transition-state theory on rev-vdW-DF2//r²SCAN+rVV10 run on methyl-functionalized amorphous SiO2 (model of SiOCH) with 2.8 Si-CH3/nm² and 1.4 OH/nm², methanesulfonic acid adsorbed, in-plane cell area 1.45 nm², pressure of the gas 10 Pa (remark: not checked against measurements; one patch of a glass that a learned potential made; the slab may have a lower form) finished: log10 of the equilibrium fractional coverage by the intact molecule at 250 °C, ignoring reactions = -5.5
transition-state theory on optB88-vdW//r²SCAN+rVV10 run on Ru (0001), bare, bis(ethylcyclopentadienyl)ruthenium adsorbed on a full inhibitor layer of hexafluoroacetylacetone (enol) (bound by Hhfac → C5HO2F6* + ½ H2; 2.5 per nm²), in-plane cell area 1.57 nm², pressure of the gas 10 Pa (remark: not checked against measurements; with estimated vibrations) finished: log10 of the equilibrium fractional coverage by the intact molecule at 250 °C, ignoring reactions = -6.4
transition-state theory on r²SCAN+rVV10 run on W (110), bare, dichlorobis(cyclopentadienyl)hafnium adsorbed on a full inhibitor layer of butanethiol (bound by BuSH → C4H9* + S* + ½ H2; 2.7 per nm²), less one molecule per cell,, in-plane cell area 1.48 nm², pressure of the gas 10 Pa (remark: not checked against measurements; the inhibitors move aside, over an unknown barrier; with estimated vibrations) finished: log10 of the equilibrium fractional coverage by the intact molecule at 250 °C, ignoring reactions = -5.4
transition-state theory on optB88-vdW//r²SCAN+rVV10 run on amorphous Si3N4 with 4.3 NH2 and 4.3 NH per nm², MoCl5 adsorbed on a full inhibitor layer of CF3C2H4SH (bound by CF3C2H4SH + NH2* → C3H4SF3* + NH3; 3.4 per nm²), 1.16 nm² cell, gas at 10 Pa (remark: not checked against measurements; one patch of a glass that a learned potential made; the slab has a lower form; with estimated vibrations) finished: log10 of the equilibrium fractional coverage by the intact molecule at 400 °C, ignoring reactions = -7.6
transition-state theory on r²SCAN+rVV10 run on amorphous Al2O3 with 7.2 OH per 100 Å² of surface, tricarbonyl(trimethylenemethane)ruthenium adsorbed on a full inhibitor layer of butylphosphonic acid (bound by BuPO3H2 + OH* → PC4H10O3* + H2O; 5.4 per nm²), less one molecule per cell,, in-plane cell area 1.11 nm², pressure of the gas 10 Pa (remark: not checked against measurements; one patch of a glass that a learned potential made; the reference layer relaxed to a lower form; the slab has a lower form; with estimated vibrations) finished: log10 of the equilibrium fractional coverage by the intact molecule at 250 °C, ignoring reactions = -8.7
transition-state theory on rev-vdW-DF2//r²SCAN+rVV10 run on TiN(111) surface with 1 ML of F at the lattice positions of the next N layer, HfCl4 adsorbed, in-plane cell area 0.93 nm², pressure of the gas 10 Pa (remark: not checked against measurements) finished: log10 of the equilibrium fractional coverage by the intact molecule at 250 °C, ignoring reactions = -9.9